First-principles data

According to rSCAN, AgCa₄GeN₂ [Amm2, no. 38] (remark: doubtful: it includes the strain energy of another functional's geometry) has a formation energy of -0.76 eV per atom.
At the PET-OMat-S (machine-learned potential) level, AuZn5 [P-62m] shows a formation energy of -0.11 eV per atom.
At the PET-OMAD-S (machine-learned potential) level, Zn₃Hg₄Te₇ [R3m, no. 160] (R3m order with 29% unlike pairs) shows a formation energy of -0.23 eV per atom.
At the r2SCAN level, CaTeSe2 [P4mm] shows a formation energy of -0.94 eV per atom.
At the PBE level, Ga₂Co₉Sm₃Si₄ [Cmmm, no. 65] shows a formation energy of -0.50 eV per atom.
According to r2SCAN-L, TaRh [R-3m] (remark: doubtful: it includes the strain energy of another functional's geometry) has a formation energy of -0.18 eV per atom.
At the r2SCAN level, Ni₄Ta₃ [I4/mmm, no. 139] shows a formation energy of -0.27 eV per atom.
At the PBEsol level, CaIr2In2 [I4/mmm] (started as Fmmm) shows a formation energy of -0.25 eV per atom.
At the LDA level, Na2H4InO4Br [P4/nmm] (remark: doubtful: it includes the strain energy of another functional's geometry) shows a formation energy of -1.51 eV per atom.
According to PET-OMat-S (machine-learned potential), Ti₆CSe₂ [C2/m, no. 12] has a formation energy of -0.78 eV per atom.
At the WC level, BaTeWO₆ [P3, no. 143] shows a formation energy of -2.11 eV per atom.
According to SCAN+rVV10, PtSc₆Se₂ [P6̄2m, no. 189] (remark: doubtful: it includes the strain energy of another functional's geometry) has a formation energy of -1.14 eV per atom.
At the PBEsol level, Mn2CoPt2Ni [P4mm] (remark: not the ground state) shows a formation energy of -0.07 eV per atom.
At the SG4 level, LaBi2 [Cmce] (remark: doubtful: it includes the strain energy of another functional's geometry) shows a formation energy of -0.77 eV per atom.
At the LDA level, Au₂CsBr₃ [Cmcm, no. 63] shows a formation energy of -0.77 eV per atom.
At the HSE06 level, Al₃MgSr [I4̄m2, no. 119] shows a formation energy of -0.22 eV per atom.
According to PBEsol, Zn₅S₄Te [I4̄, no. 82] has a formation energy of -0.70 eV per atom.
At the PBEsol level, GaAuSc [P6̄2m, no. 189] shows a formation energy of -0.81 eV per atom.
At the N12 level, Pt₃Sc₂Ca [P4/mmm, no. 123] shows a formation energy of -1.01 eV per atom.
According to RPA@r2SCAN, TaCo2Al5 [I4/mmm] has a formation energy of -0.41 eV per atom.
According to r2SCAN, Bi₂Ni₉Mo [P4/mmm, no. 123] has a formation energy of 0.17 eV per atom.
At the SCAN level, Fe₂N [P3̄1m, no. 162] (remark: doubtful: it includes the strain energy of another functional's geometry) shows a formation energy of 0.03 eV per atom. As measured, Fe2N (phase not stated) has a formation enthalpy of -3.8 kJ/mol, or -0.0131 eV/atom (298 K).
According to r2SCAN+rVV10, Ti3PO2 [P-3m1] has a formation energy of -2.02 eV per atom.
According to SevenNet-l3i5 (machine-learned potential), CoRuMoW [Pmm2, no. 25] has a formation energy of 0.07 eV per atom.
At the PBEsol level, Al₄Pt₂Ir [C2/m, no. 12] shows a formation energy of -0.69 eV per atom.
At the r2SCAN level, CsAsF4 [C2] shows a formation energy of -2.59 eV per atom.
According to RPA@r2SCAN, Al₄Co₂RhRu [I4/mmm, no. 139] has a formation energy of -0.71 eV per atom.
According to HSE06, CsIBr6 [P-1] (started as P1) (remark: doubtful: it relaxed to a cell whose proportions differ from the given one's by over 8%) has a formation energy of -0.62 eV per atom.
At the PBEsol level, TiZnCl₆ [Fm3̄m, no. 225] shows a formation energy of -1.28 eV per atom.
At the OFR2 level, Mo₃NbSe₇Te [P3m1, no. 156] (remark: doubtful: it includes the strain energy of another functional's geometry) shows a formation energy of -0.72 eV per atom.
According to AM05, Zn₄Hg₄Se₇Te [P3m1, no. 156] (remark: doubtful: it includes the strain energy of another functional's geometry) has a formation energy of -0.39 eV per atom.
According to r2SCAN, CdZnZr₄N [P1̄, no. 2] has a formation energy of -0.71 eV per atom.